First-principles data

Compound	Symmetry	Case	Theory	Remark	Result
C14H18CuN4O14	P-1	-	r2SCAN+rVV10	-	calculated minimum direct band gap 1.56 eV
rhombohedral CaLaNiSi	R3m	-	r2SCAN+rVV10	metallic, and in good metals electrons carry most of the heat	K/G 2.60; v_l 3.56 km/s; transverse acoustic velocity 1.80 km/s; Debye sound velocity v_D 2.01 km/s; Debye temperature (Θ_D) 200 K; κ_L,min 0.44 W/(m·K)
orthorhombic NiGeTe	Pmn21	-	DFT (r2SCAN)	-	Bader volume averaged over Ni sites 13.3 Å3; Bader volume averaged over Ge sites 18.5 Å3; Bader volume averaged over Te sites 25.6 Å3
monoclinic NaGeTeO5	C2/c	-	DFT (r2SCAN)	-	ω_p 1.43 eV; Fermi-surface rms average of v_F 3.90 ×10⁵ m/s; interconnect figure of merit ρλ 99.6 ×10⁻¹⁶ Ω m²; minimum plasma energy ħω_p 0.63 eV; maximum Drude plasma frequency 2.24 eV; best-axis ρλ 43.8 ×10⁻¹⁶ Ω m²
cubic Cs2KScF6	Fm-3m	-	r2SCAN with spin–orbit coupling	-	magnitude of the valence-band spin splitting 0.00 meV; spin-splitting parameter α of the valence band 0.00 eV Å; CB spin splitting 0.00 meV; spin-splitting strength α in the conduction band 0.00 eV Å
orthorhombic CrPd5Au6	Immm	-	DFT (r2SCAN)	-	net spin moment 0.0 Bohr magnetons per atom
tetragonal Co2NiPt	P4/mmm	-	DFT (r2SCAN)	metallic, and in good metals electrons carry most of the heat	K/G 2.34; v_l 5.24 km/s; transverse acoustic velocity 2.73 km/s; Debye sound velocity v_D 3.06 km/s; Debye temperature (Θ_D) 397 K; κ_L,min 1.1 W/(m·K)
rhombohedral Co4As3S5	R3	-	DFT (r2SCAN)	-	net spin moment 0.1 Bohr magnetons per atom
triclinic CH3NH3C4H5O6	P1	-	hybrid DFT (HSE06)	-	calculated minimum direct band gap 6.30 eV; calculated E_g (with SOC) 6.10 eV
KEuBr3	Cmcm	-	r2SCAN+rVV10 shifted to the HSE06 gap	-	lowest photon energy with direct absorption coefficient α_dir ≥ 1 μm⁻¹ 3.27 eV; calculated onset energy in excess of the band gap E_g 0.05 eV; lowest photon energy with direct absorption coefficient α_dir ≥ 10 μm⁻¹ 4.21 eV; direct absorption coefficient at 589 nm 0.00 per μm; ideal solar conversion efficiency of a 0.5 micron thick PV cell without phonon-assisted absorption 2.4 %
monoclinic YbO2	C2/m	-	DFT (r2SCAN)	-	NN O–O separation 1.48 Å; Yb–O nearest-neighbor distance 2.21 Å
orthorhombic HfZr3Ni2	Fmm2	-	DFT (r2SCAN)	-	main component V_zz of the EFG tensor at Hf -14.4 ×10²¹ V/m²; EFG asymmetry (Hf) 0.23; abs(C_Q) for Hf 1176 MHz; frequency of the uppermost Hf NQR line 251 MHz; main component V_zz of the EFG tensor at Ni -1.33 ×10²¹ V/m²; EFG asymmetry (Ni) 0.89
cubic TiFe2Ir	F-43m	193Ir nuclear gamma resonance (NGR) spectrum	DFT (r2SCAN)	-	chemical isomer shift of Ir relative to iridium metal 1.66 mm/s; quadrupole splitting ΔE_Q of Ir 0.00 mm/s
rhombohedral BaMgPdZn	R3m	-	DFT (r2SCAN)	-	ΔE_f -0.4 eV/atom
Ca2BiScO6	P21/c	-	DFT (r2SCAN)	-	n(O 2p) per atom summed over filled states 5.1; occupied O 2p band centre relative to the VBM -1.39 eV
YbRh3C	Pm-3m	-	DFT (r2SCAN)	-	calculated E_g 0.0 eV
orthorhombic SiOF2	Pnna	-	hybrid DFT (HSE06)	-	calculated E_g 8.4 eV
rhombohedral La4MgZn2	R-3m	-	DFT (r2SCAN)	-	La–Zn nearest-neighbor distance 3.10 Å; La–Mg nearest-neighbor distance 3.36 Å
C16H18O3	P21	-	r2SCAN+rVV10	-	E above hull 176 meV per atom; cohesive energy 4.89 eV/atom; volumetric mass density 1.34 g/cc
rhombohedral Ba4CeS6	R-3c	-	r2SCAN+rVV10	-	basal-plane hole effective mass 2.9 m₀; hole effective mass along the c axis 5.1 m₀
monoclinic IrPd3B2	Pm	-	DFT (r2SCAN)	-	ε′(633 nm) 1.4; absorptive part ε_2 of the complex permittivity for 633 nm light 18
tetragonal MgPd4Zn2Ge	P4/mmm	-	DFT (r2SCAN)	-	C_abs/V of a small sphere in water (400–700 nm) 31 μm²/μm³; C_abs/V of a small sphere in water (700–1350 nm) 3.4 μm²/μm³
CaCoTe2O8	Cmmm	-	r2SCAN+U	-	abs(C_Q) for Co 133 MHz; frequency of the uppermost Co NQR line 26.6 MHz; main component V_zz of the EFG tensor at Te -24.7 ×10²¹ V/m²; EFG asymmetry (Te) 0.38
Hf6MnSn2	P-62m	-	DFT (r2SCAN)	-	net spin moment 0.3 Bohr magnetons per atom